When Mg3IrO5 in C2/m is calculated with DFT (r2SCAN), the max. atomic moment is 0.51 μB, the magnetic polarization J is 0.00 T and the lowest energy among non-FM spin configurations, referenced to FM is -6 meV per magnetic atom. We ran r2SCAN+U on Ni3Fe2GeO11 in R3m and found that its max. atomic moment is 3.81 μB, its magnetic polarization J is 0.00 T and its lowest energy among non-FM spin configurations, referenced to FM is -114.7 meV per magnetic atom. We ran DFT (r2SCAN) on FeRu6Sn14 in Im-3m and found that its max. atomic moment is 2.55 μB, its magnetic polarization J is 0.00 T, its abs((N_↑ − N_↓)/(N_↑ + N_↓)) at E_F is 0.00 % and its lowest energy among non-FM spin configurations, referenced to FM is -95 meV per magnetic atom. When AgFeBr4 (silver iron bromide) in P-42c is calculated with r2SCAN+U+rVV10, the max. atomic moment is 3.88 μB, the magnetic polarization J is 0.00 T and the lowest energy among non-FM spin configurations, referenced to FM is -8 meV per magnetic atom.